{"compound": "V2AlC", "space_group": "P63/mmc", "system": "Fe migration by the interstitial mechanism", "method": "r²SCAN", "local magnetic moment on Fe in the transition state [μ_B]": 1.95, "defect relaxation volume in the saddle-point configuration [Å^3]": 12.9, "shortest Fe-Al interatomic distance at the saddle point [Å]": 2.16, "shortest Fe-V interatomic distance at the saddle point [Å]": 2.35}
{"compound": "Mo2C", "space_group": "Pbcn", "system": "Fe migration by the vacancy mechanism, on Mo's site, paired with a vacancy of Mo, axes a < c < b", "method": "optB86b-vdW on r2SCAN geometries", "magnetic moment of Fe in the lowest-energy state [μ_B]": 1.63}
{"compound": "cubic ScAl", "space_group": "No. 221", "system": "iron diffusing by the vacancy mechanism, replacing aluminum, with an aluminum-site vacancy as its partner", "method": "optB86b-vdW on r2SCAN geometries", "magnetic moment of Fe in the lowest-energy state [μ_B]": 0}
{"compound": "Ni2Si", "space_group": "Pnma", "system": "Fe migration by the vacancy mechanism, on Ni's site, paired with a vacancy of Ni, axes b < a < c", "method": "PBEsol on r2SCAN geometries", "local magnetic moment on Fe in the transition state [μ_B]": 0.71}